Calculated properties

Be1 S2 Zn1 [P-4m2] / DFT (PBEsol) / bulk modulus B_0 88 GPa